Relaxed structures from a DFT study of C on P's site at the In core of the 30° Shockley partial in InP (F-43m)

They can include metastable forms and reference structures, such as a clean host or a free molecule. Learned potentials proposed many of the starting structures, and made any amorphous part.

The defect in the dipole's cell (CIn288P287, charge +3), relaxed in r2SCAN:
576
Lattice="22.3452 -20.4671 0.9988 21.172 20.4671 -0.9253 0 0 16.707" pbc="T T T"
P 13.006 9.779 -0.396
P 27.518 9.782 -0.251
In 15.432 10.628 -0.28
In 29.918 10.632 -0.344
P 15.46 13.2 -0.27
P 17.898 6.388 -0.22
P 25.151 6.374 -0.177
In 20.315 7.226 -0.182
In 27.549 7.235 -0.226
P 20.286 9.783 -0.209
In 22.699 10.628 -0.201
P 22.699 13.184 -0.174
In 17.889 14.04 -0.19
In 25.106 14.034 -0.205
P 22.821 2.967 -0.085
In 17.973 3.835 -0.142
In 25.217 3.823 -0.1
In 32.468 3.903 -0.103
P 17.95 16.606 -0.111
P 25.127 16.588 -0.129
In 20.382 17.468 -0.082
In 15.865 0.44 0.045
P 13.526 -0.48 0.143
P 27.819 -0.45 0.092
P 20.559 -0.429 0.06
In 22.963 0.416 0.059
In 30.167 0.489 0.1
P 18.305 -3.827 0.211
P 25.585 -3.843 0.226
In 20.711 -2.982 0.183
In 13.553 -3.034 0.292
In 28 -3.005 0.283
P 30.522 -7.245 0.41
P 32.96 -3.771 0.412
In 11.18 -6.564 0.478
In 32.939 -6.369 0.508
P 11.229 -4.05 0.49
P 8.744 -7.295 0.614
In 6.347 -3.014 0.729
In 35.387 -2.952 0.795
P 6.384 -0.45 0.862
In 4.051 0.463 0.975
P 35.589 -0.366 1.1
P 42.906 -0.436 1.067
In 40.515 0.438 1.115
P 4.4 2.996 1.232
In 6.856 3.823 1.3
P 6.918 6.38 1.421
In 35.667 3.877 1.498
P 35.953 6.419 1.537
P 9.971 -0.639 1.627
In 33.545 1.031 1.649
In 9.358 7.188 1.622
P 11.894 2.917 1.72
C 33.569 3.175 1.68
In 31.164 7.298 1.726
P 31.14 9.834 1.736
In 11.793 10.646 1.674
P 14.246 6.377 1.771
P 16.653 9.788 1.818
In 26.312 10.631 1.845
In 14.305 3.819 1.852
In 28.805 3.849 1.933
P 21.53 6.377 1.916
P 28.776 6.4 1.851
In 16.669 7.226 1.856
In 23.937 7.226 1.91
P 23.907 9.78 1.886
In 19.075 10.629 1.876
P 19.091 13.191 1.899
P 26.306 13.184 1.871
In 21.508 14.041 1.922
P 19.193 2.977 1.969
P 26.43 2.967 1.997
In 21.602 3.824 1.993
P 21.56 16.601 2.001
In 23.976 17.466 1.984
In 12.243 0.405 2.144
In 21.929 -16.614 2.224
P 16.962 -0.424 2.194
P 24.195 -0.445 2.155
P 31.493 -0.359 2.194
In 19.363 0.428 2.153
In 26.582 0.421 2.155
P 19.509 -17.478 2.26
P 22.002 -14.059 2.321
In 24.422 -13.21 2.334
In 21.996 -6.395 2.346
P 21.936 -3.838 2.277
In 17.11 -2.977 2.304
In 24.345 -2.998 2.296
In 17.187 -13.199 2.377
P 17.197 -10.646 2.415
P 24.448 -10.649 2.371
In 19.607 -9.794 2.369
In 26.87 -9.807 2.423
P 19.585 -7.239 2.358
P 26.871 -7.239 2.399
In 14.758 -6.396 2.443
P 14.715 -3.842 2.407
P 29.276 -3.813 2.393
In 29.292 -6.393 2.479
In 9.962 -3.103 2.471
In 31.697 -2.941 2.453
P 31.725 -10.7 2.571
In 12.379 -9.801 2.56
P 12.361 -7.258 2.603
P 34.16 -7.236 2.616
In 7.538 -6.443 2.711
In 36.589 -6.405 2.803
P 7.559 -3.892 2.768
In 7.815 0.423 2.796
P 36.636 -3.824 2.868
In 39.088 -3.005 2.976
P 2.952 -0.441 3.079
In 0.567 0.436 3.121
P 39.269 -0.441 3.178
In 36.919 0.498 3.196
P 8.131 2.922 3.373
P 37.042 3.033 3.489
In 32.493 3.875 3.505
In 34.774 7.292 3.628
In 10.592 3.713 3.747
P 10.583 6.299 3.733
P 32.387 6.416 3.768
In 13.001 7.198 3.842
P 13.006 9.776 3.781
In 29.93 10.658 3.835
In 27.555 7.247 3.934
P 27.529 9.797 3.925
In 15.429 10.629 3.895
P 15.452 13.202 3.901
P 15.532 2.969 3.978
P 30.099 3.032 3.986
In 17.957 3.818 4.04
P 17.89 6.376 3.958
P 25.158 6.382 3.998
In 20.308 7.223 3.997
P 20.287 9.782 3.968
In 22.701 10.633 3.976
P 22.713 13.193 4.002
In 17.882 14.035 3.986
In 25.125 14.051 3.972
P 25.185 16.612 4.047
P 22.827 2.97 4.092
In 25.22 3.831 4.075
P 17.937 16.6 4.062
In 20.365 17.461 4.095
P 20.601 -0.435 4.232
In 15.669 0.424 4.244
In 22.992 0.421 4.233
In 30.149 0.502 4.209
P 23.117 -17.476 4.308
In 18.296 -16.598 4.339
In 25.545 -16.618 4.325
P 27.807 -0.448 4.262
P 25.622 -14.061 4.426
In 20.801 -13.198 4.413
P 23.215 -7.239 4.441
In 18.383 -6.389 4.448
P 18.327 -3.837 4.385
P 25.583 -3.842 4.4
In 20.727 -2.987 4.36
P 13.228 -0.435 4.369
P 18.386 -14.049 4.451
In 28.05 -13.222 4.5
P 28.085 -10.657 4.522
P 20.814 -10.642 4.455
In 16.008 -9.79 4.513
In 23.231 -9.798 4.455
P 15.981 -7.243 4.513
In 25.633 -6.404 4.474
In 13.479 -2.984 4.474
In 27.998 -3.003 4.451
P 13.606 -10.644 4.611
In 30.512 -9.823 4.638
P 30.525 -7.242 4.585
P 32.973 -3.769 4.587
In 11.116 -6.352 4.665
In 32.942 -6.369 4.679
P 11.06 -3.764 4.683
P 8.738 -7.26 4.794
In 6.433 -3.007 4.899
In 35.421 -3.015 4.97
P 6.721 -0.445 4.989
In 4.275 0.422 5.12
P 42.851 -0.443 5.247
P 35.698 -0.443 5.28
In 40.476 0.445 5.287
P 4.435 2.976 5.397
In 6.878 3.806 5.457
In 35.973 3.932 5.637
P 6.928 6.369 5.583
P 35.976 6.466 5.712
In 33.553 0.691 5.814
P 33.544 3.168 5.795
In 9.361 7.188 5.79
In 11.792 10.645 5.849
P 11.844 2.883 5.928
In 31.166 7.255 5.862
P 31.146 9.801 5.897
In 14.277 3.789 6.041
P 14.232 6.355 5.953
P 28.771 6.403 6.02
In 16.658 7.214 6.032
P 16.647 9.78 5.992
In 26.31 10.625 6.02
P 19.198 2.976 6.143
In 28.835 3.86 6.056
P 21.531 6.377 6.091
In 23.938 7.225 6.083
P 23.904 9.778 6.062
In 19.07 10.625 6.052
P 19.089 13.188 6.073
P 26.3 13.176 6.053
In 21.508 14.041 6.094
In 23.979 17.475 6.143
P 26.454 2.973 6.161
In 21.605 3.824 6.167
P 21.564 16.602 6.168
P 16.979 -0.434 6.292
P 24.197 -0.441 6.342
P 31.4 -0.433 6.349
In 19.373 0.427 6.29
In 26.585 0.426 6.332
P 19.485 -17.471 6.417
In 21.912 -16.612 6.396
P 21.994 -14.057 6.495
In 24.413 -13.204 6.511
P 24.442 -10.647 6.546
In 19.619 -9.783 6.549
P 19.589 -7.23 6.542
In 22 -6.39 6.526
P 14.715 -3.854 6.532
P 21.94 -3.834 6.461
In 17.107 -2.986 6.459
In 24.349 -2.995 6.473
In 17.214 -13.17 6.554
P 17.207 -10.624 6.6
In 26.865 -9.813 6.602
P 26.861 -7.248 6.575
In 14.762 -6.406 6.598
P 29.252 -3.84 6.566
In 31.674 -3.001 6.629
In 12.108 0.399 6.565
P 31.725 -10.7 6.744
In 12.376 -9.813 6.688
P 12.362 -7.271 6.691
In 29.282 -6.414 6.655
P 34.16 -7.238 6.792
In 7.531 -6.456 6.903
In 9.928 -3.102 6.912
In 36.594 -6.425 6.989
P 7.529 -3.91 6.991
P 36.648 -3.848 7.062
In 39.096 -3.016 7.16
P 2.975 -0.429 7.173
In 0.579 0.437 7.246
In 7.676 0.438 7.222
P 39.29 -0.453 7.373
In 36.946 0.484 7.399
P 8.085 2.957 7.575
P 9.931 -0.63 7.737
P 37.103 3.015 7.707
In 34.783 7.318 7.813
In 10.559 3.733 7.944
In 32.338 3.96 7.936
P 10.573 6.313 7.911
P 32.375 6.481 7.966
In 12.996 7.201 8.018
P 13.005 9.778 7.956
In 29.924 10.619 8.001
P 17.898 6.389 8.134
In 27.55 7.234 8.114
P 20.285 9.783 8.145
P 27.52 9.78 8.101
In 15.432 10.623 8.074
P 15.46 13.195 8.084
In 25.106 14.033 8.149
P 15.562 2.974 8.152
P 30.01 3.006 8.181
In 17.974 3.836 8.213
In 25.226 3.823 8.243
P 25.154 6.374 8.174
In 20.316 7.227 8.173
In 22.699 10.627 8.153
P 22.698 13.184 8.18
In 17.889 14.035 8.164
P 17.953 16.601 8.244
P 25.125 16.588 8.225
P 22.828 2.968 8.266
In 20.385 17.467 8.273
P 27.805 -0.457 8.438
P 20.56 -0.428 8.413
In 15.865 0.44 8.399
In 22.964 0.417 8.411
In 30.15 0.476 8.409
P 23.118 -17.477 8.471
In 18.349 -16.598 8.537
In 25.551 -16.622 8.483
In 20.711 -2.98 8.535
P 13.526 -0.481 8.497
P 25.624 -14.065 8.591
P 18.394 -14.048 8.629
In 20.809 -13.197 8.593
P 20.82 -10.642 8.633
In 23.235 -9.799 8.635
P 23.217 -7.241 8.619
In 18.371 -6.38 8.627
P 18.305 -3.826 8.563
P 25.581 -3.846 8.578
In 13.552 -3.035 8.646
In 27.995 -3.013 8.63
In 28.055 -13.237 8.667
P 28.085 -10.669 8.696
In 15.995 -9.776 8.692
P 15.962 -7.226 8.694
In 25.633 -6.407 8.652
P 13.581 -10.607 8.787
In 30.511 -9.832 8.815
P 30.521 -7.251 8.762
In 11.179 -6.566 8.831
P 11.229 -4.052 8.844
P 32.966 -3.78 8.766
In 32.941 -6.381 8.859
P 8.747 -7.305 8.965
In 6.346 -3.014 9.085
In 35.416 -3.024 9.146
P 6.383 -0.451 9.217
In 4.049 0.462 9.329
P 42.911 -0.437 9.421
P 35.686 -0.445 9.457
In 40.522 0.436 9.47
P 4.394 2.997 9.585
In 6.852 3.822 9.653
In 35.98 3.949 9.817
P 6.916 6.379 9.774
P 35.981 6.474 9.887
P 9.97 -0.64 9.982
In 33.545 0.688 10.004
In 9.356 7.185 9.976
In 11.792 10.64 10.029
P 11.893 2.916 10.074
P 33.558 3.168 10.057
P 14.246 6.377 10.125
In 31.154 7.285 10.076
P 31.143 9.822 10.088
In 14.305 3.819 10.206
P 28.768 6.402 10.204
In 16.668 7.225 10.211
P 16.651 9.788 10.174
P 23.909 9.778 10.239
In 19.074 10.628 10.231
In 26.315 10.627 10.198
P 26.308 13.18 10.224
P 19.199 2.978 10.322
P 26.432 2.966 10.347
In 21.611 3.823 10.347
In 28.8 3.861 10.273
P 21.532 6.377 10.269
In 23.941 7.223 10.263
P 19.089 13.19 10.255
In 21.507 14.041 10.276
In 23.975 17.465 10.338
P 21.559 16.601 10.357
P 16.963 -0.424 10.548
P 24.196 -0.444 10.509
P 31.397 -0.439 10.54
In 12.243 0.404 10.498
In 19.364 0.429 10.507
In 26.582 0.419 10.508
P 19.517 -17.478 10.614
In 21.937 -16.616 10.578
P 21.936 -3.835 10.63
In 24.345 -2.997 10.649
P 22.001 -14.06 10.674
In 17.224 -13.167 10.73
In 24.422 -13.213 10.687
P 24.444 -10.653 10.725
In 19.619 -9.782 10.722
P 19.588 -7.23 10.711
In 21.999 -6.39 10.699
P 29.249 -3.843 10.746
In 17.11 -2.977 10.657
P 17.207 -10.622 10.768
In 26.866 -9.817 10.776
P 26.86 -7.251 10.752
In 14.758 -6.397 10.796
In 29.281 -6.417 10.833
P 14.716 -3.843 10.761
In 9.962 -3.105 10.825
In 31.672 -3.011 10.811
P 31.723 -10.703 10.925
In 12.381 -9.808 10.913
P 12.362 -7.264 10.957
P 34.16 -7.242 10.972
In 7.541 -6.451 11.063
P 7.56 -3.898 11.121
In 7.815 0.423 11.149
In 36.593 -6.426 11.166
P 36.645 -3.847 11.239
In 39.094 -3.015 11.334
P 2.952 -0.441 11.434
P 39.288 -0.45 11.537
In 0.567 0.437 11.478
In 36.945 0.492 11.578
P 8.13 2.922 11.726
P 37.1 3.024 11.889
In 34.791 7.285 12.007
In 10.591 3.713 12.101
P 10.582 6.299 12.087
P 13.005 9.775 12.136
In 32.336 3.955 12.207
P 32.374 6.474 12.157
In 13 7.197 12.196
In 29.935 10.647 12.193
P 15.534 2.969 12.331
P 17.891 6.376 12.311
In 20.31 7.222 12.35
In 27.556 7.244 12.3
P 20.287 9.781 12.321
P 27.531 9.793 12.28
In 15.429 10.627 12.254
In 22.702 10.632 12.329
P 15.452 13.2 12.268
In 17.882 14.034 12.343
In 25.125 14.05 12.325
P 22.837 2.971 12.448
P 30.006 3.001 12.373
In 17.959 3.817 12.392
In 25.233 3.828 12.438
P 25.16 6.379 12.354
P 22.714 13.192 12.355
P 17.936 16.599 12.424
P 25.186 16.611 12.4
In 20.364 17.461 12.452
P 27.796 -0.459 12.619
P 20.604 -0.434 12.586
In 15.669 0.424 12.597
In 22.995 0.422 12.59
In 30.143 0.472 12.606
P 23.112 -17.476 12.67
In 18.349 -16.596 12.718
In 25.543 -16.619 12.681
P 18.327 -3.836 12.739
In 20.728 -2.986 12.714
P 13.228 -0.436 12.723
P 25.621 -14.063 12.781
P 18.393 -14.045 12.809
In 20.808 -13.195 12.77
P 20.816 -10.64 12.809
In 23.232 -9.799 12.81
P 23.212 -7.24 12.795
In 18.384 -6.388 12.803
In 25.63 -6.409 12.829
P 25.575 -3.847 12.754
In 13.479 -2.985 12.827
In 27.989 -3.015 12.809
In 28.048 -13.225 12.854
P 28.084 -10.66 12.876
In 16.008 -9.788 12.87
P 15.98 -7.241 12.867
P 30.522 -7.247 12.94
P 32.969 -3.777 12.945
P 13.606 -10.649 12.966
In 30.511 -9.828 12.994
In 11.116 -6.355 13.018
In 32.942 -6.377 13.037
P 11.06 -3.767 13.036
P 8.74 -7.269 13.147
In 6.434 -3.008 13.25
In 35.418 -3.012 13.325
P 6.721 -0.446 13.342
In 4.276 0.422 13.475
P 35.693 -0.438 13.639
P 42.853 -0.444 13.605
In 40.479 0.446 13.654
P 4.435 2.976 13.752
In 6.879 3.806 13.811
P 6.928 6.37 13.938
In 35.977 3.932 14.021
P 35.977 6.466 14.087
In 9.361 7.189 14.145
In 33.554 0.696 14.2
In 11.793 10.647 14.205
P 11.844 2.883 14.28
P 33.556 3.173 14.315
P 14.233 6.354 14.306
In 31.161 7.263 14.278
P 16.649 9.778 14.349
P 31.145 9.808 14.268
In 14.277 3.788 14.394
P 21.532 6.376 14.444
P 28.769 6.4 14.386
In 16.659 7.213 14.386
In 23.939 7.224 14.439
P 23.905 9.777 14.415
In 19.071 10.625 14.406
In 26.31 10.625 14.374
P 19.091 13.188 14.428
P 26.3 13.175 14.405
In 21.509 14.041 14.447
P 19.199 2.976 14.495
P 26.454 2.97 14.536
In 21.607 3.823 14.52
In 28.835 3.858 14.488
P 21.565 16.602 14.523
In 23.98 17.475 14.496
P 16.979 -0.435 14.646
In 19.373 0.427 14.643
P 24.2 -0.441 14.699
P 31.399 -0.432 14.724
In 26.589 0.423 14.698
P 19.487 -17.472 14.81
In 21.913 -16.612 14.765
P 21.939 -3.834 14.816
In 17.107 -2.986 14.814
In 24.349 -2.995 14.831
P 21.994 -14.057 14.854
In 17.215 -13.17 14.914
In 24.413 -13.205 14.867
P 24.441 -10.647 14.902
In 19.618 -9.783 14.904
P 19.588 -7.23 14.896
P 26.86 -7.248 14.929
In 22 -6.391 14.881
P 14.715 -3.854 14.887
P 29.248 -3.841 14.922
In 12.108 0.399 14.918
P 17.207 -10.624 14.955
In 12.377 -9.814 15.046
In 26.864 -9.813 14.957
P 12.363 -7.272 15.044
In 14.762 -6.406 14.954
In 29.28 -6.414 15.01
In 31.668 -3.001 14.985
P 31.725 -10.699 15.1
P 34.159 -7.235 15.151
In 7.532 -6.457 15.254
In 36.588 -6.407 15.349
P 7.53 -3.911 15.342
In 9.928 -3.103 15.265
P 36.632 -3.827 15.43
In 39.085 -3.008 15.516
P 2.976 -0.429 15.527
In 0.581 0.436 15.603
In 7.677 0.439 15.574
P 39.274 -0.445 15.728
In 36.932 0.508 15.785
P 8.087 2.958 15.928
P 9.931 -0.63 16.09
P 37.042 3.032 16.127
In 34.768 7.32 16.196
In 10.56 3.733 16.297
P 10.574 6.314 16.265
P 32.381 6.439 16.35
In 12.997 7.202 16.372
P 15.562 2.974 16.505
P 30.068 3.019 16.575
P 23.124 -17.478 16.833
In 25.555 -16.62 16.839
In 18.294 -16.602 16.917
P 25.626 -14.063 16.946
P 18.388 -14.052 16.988
In 20.801 -13.2 16.95
In 28.057 -13.235 17.022
P 20.818 -10.645 16.988
In 15.994 -9.779 17.05
In 23.233 -9.799 16.99
P 15.962 -7.228 17.049
P 23.218 -7.241 16.973
In 18.371 -6.382 16.982
In 25.634 -6.404 17.007
P 28.086 -10.666 17.051
P 13.58 -10.605 17.144
In 30.512 -9.827 17.17
